crystal & space group & case & theory & remark & result \\
\hline
corundum (Al2O3) & - & Au substituting for Al (Au_Al), charge -1, spin 1/2, about C1 symmetry, nucleus: O with 3 Al at 1.82 to 1.96 Å and 1 Au at 2.26 Å, 2.26 Å from the atom with the most spin & HSE06 & - & ¹⁷O Fermi contact term -54.5 MHz; electron–nuclear dipolar coupling constant T for ¹⁷O (A∥ = A_iso + 2T) -18.0 MHz; ¹⁷O quadrupolar coupling constant CQ 2.15 MHz; nuclear quadrupole coupling asymmetry η 0.79; Voronoi spin population of the atom 0.103 electrons; atomic s spin population ρs (PAW sphere) 0.007 electrons \\
wurtzite ZnO & - & Cu-S pair (Cu_Zn–S_O), charge +1, spin 1, about Cs symmetry, nucleus: O with 1 Cu at 1.88 Å and 3 Zn at 1.98 to 2.02 Å, 1.88 Å from the atom with the most spin, mean of 2 alike & r²SCAN on HSE06 geometries & another electronic state than HSE06's; in a test radical the isotropic part was over 25% off the all-electron value & ¹⁷O Fermi contact term -16.9 MHz; electron–nuclear dipolar coupling constant T for ¹⁷O (A∥ = A_iso + 2T) -9.09 MHz \\
B1 MgO & - & F-Sc pair (F_O–Sc_Mg), charge 0, spin 1, about Cs symmetry, nucleus: O with 6 Mg at 2.10 to 2.14 Å, 3.59 Å from the atom with the most spin, mean of 2 alike & HSE06 & the ground state is unsure & ¹⁷O Fermi contact term -18.3 MHz; electron–nuclear dipolar coupling constant T for ¹⁷O (A∥ = A_iso + 2T) -1.01 MHz; ¹⁷O quadrupolar coupling constant CQ 0.29 MHz; nuclear quadrupole coupling asymmetry η 0.71; Voronoi spin population of the atom 0.021 electrons; atomic s spin population ρs (PAW sphere) 0.004 electrons \\
zircon-type HfSiO4 & - & F-Ti pair (F_O–Ti_Hf), charge -1, spin 1, about Cs symmetry, nucleus: O with 1 Si at 1.61 Å, 1 Hf at 2.13 Å and 1 Ti at 2.26 Å, 2.26 Å from the atom with the most spin & PBEsol on HSE06 geometries & - & ¹⁷O Fermi contact term 5.02 MHz; electron–nuclear dipolar coupling constant T for ¹⁷O (A∥ = A_iso + 2T) 0.05 MHz; ¹⁷O quadrupolar coupling constant CQ -2.68 MHz; Voronoi spin population of the atom 0.030 electrons \\
monoclinic HfO2 & P21/c & S on O's site next to Sn on Hf's site, charge -1, spin 1/2, on the O site with 3 Hf at a mean 2.08 Å, about C1 symmetry, nucleus: O with 3 Hf at 2.07 to 2.12 Å, 5.01 Å from the atom with the most spin & HSE06 & this charge is never the stable one & ¹⁷O Fermi contact term -11.4 MHz; electron–nuclear dipolar coupling constant T for ¹⁷O (A∥ = A_iso + 2T) -3.50 MHz; Voronoi spin population of the atom 0.026 electrons; atomic s spin population ρs (PAW sphere) 0.001 electrons; spin-up minus spin-down p occupation in the atom's PAW sphere 0.016 electrons \\
HfZrO4 & Pc, No. 7 & Al-H pair (Al_Zr–H_i), polar orthorhombic phase, Hf and Zr in alternate (001) planes, charge +1, spin 1/2, about C1 symmetry, nucleus: O with 1 Zr at 2.04 Å, 1 Hf at 2.11 Å and 1 O at 2.28 Å, with the most spin & PBEsol on HSE06 geometries & a lower, rearranged state exists & ¹⁷O Fermi contact term -23.4 MHz; electron–nuclear dipolar coupling constant T for ¹⁷O (A∥ = A_iso + 2T) -75.6 MHz; ¹⁷O quadrupolar coupling constant CQ -7.74 MHz; Voronoi spin population of the atom 0.490 electrons \\
low quartz (SiO2) & - & Mg-Li pair (Mg_Si–Li_i), charge +1, spin 1, about C2 symmetry, nucleus: O with 2 Si at 1.60 to 1.63 Å, 2.5 Å from the atom with the most spin, mean of 2 alike & PBEsol on HSE06 geometries & the ground state is unsure & ¹⁷O Fermi contact term -2.95 MHz; electron–nuclear dipolar coupling constant T for ¹⁷O (A∥ = A_iso + 2T) -8.31 MHz; ¹⁷O quadrupolar coupling constant CQ -4.10 MHz; Voronoi spin population of the atom 0.098 electrons \\
m-ZrO2 & - & Al-Cl pair (Al_Zr–Cl_O), charge +1, spin 1/2, on the O site with 3 Zr at a mean 2.09 Å, about C1 symmetry, nucleus: O with 3 Zr at 2.17 to 2.24 Å, with the most spin & DD-PBE0 on HSE06 geometries & this charge is never the stable one & ¹⁷O Fermi contact term -46.0 MHz; electron–nuclear dipolar coupling constant T for ¹⁷O (A∥ = A_iso + 2T) -118 MHz; ¹⁷O quadrupolar coupling constant CQ -12.5 MHz; Voronoi spin population of the atom 0.768 electrons \\
β-Ga2O3 & C2/m & Ca on Ga's site next to Fe on Ga's site, charge +1, spin 3/2, on the Ga site with 6 O at a mean 2.00 Å and the Ga site with 6 O at a mean 2.00 Å, about C1 symmetry, nucleus: O with 1 Fe at 1.91 Å and 3 Ga at 1.91 to 2.25 Å, 1.91 Å from the atom with the most spin & HSE06 & the ground state is unsure & ¹⁷O Fermi contact term -1.81 MHz; electron–nuclear dipolar coupling constant T for ¹⁷O (A∥ = A_iso + 2T) 5.74 MHz; ¹⁷O quadrupolar coupling constant CQ -5.94 MHz; nuclear quadrupole coupling asymmetry η 0.61; Voronoi spin population of the atom -0.085 electrons; spin-up minus spin-down p occupation in the atom's PAW sphere -0.079 electrons \\
bixbyite Y2O3 & - & Ge-N pair (Ge_Y–N_O), charge +1, spin 1/2, on the Y site with 6 O at a mean 2.28 Å, about C1 symmetry, nucleus: O with 4 Y at 2.25 to 2.32 Å, 3.12 Å from the atom with the most spin & PBEsol on HSE06 geometries & - & ¹⁷O Fermi contact term -1.40 MHz; electron–nuclear dipolar coupling constant T for ¹⁷O (A∥ = A_iso + 2T) -2.35 MHz; ¹⁷O quadrupolar coupling constant CQ -0.93 MHz; Voronoi spin population of the atom 0.014 electrons \\
tetragonal SrTiO3 & I4/mcm & Ru on Ti's site, charge +2, spin 1, about C1 symmetry, nucleus: O with 1 Ru at 1.87 Å, 1 Ti at 2.12 Å and 3 Sr at 2.71 to 2.81 Å, 1.87 Å from the atom with the most spin & r²SCAN on HSE06 geometries & some of the distortion may be the host's own; in a test radical the isotropic part was over 25% off the all-electron value & ¹⁷O Fermi contact term -5.22 MHz; electron–nuclear dipolar coupling constant T for ¹⁷O (A∥ = A_iso + 2T) -9.22 MHz \\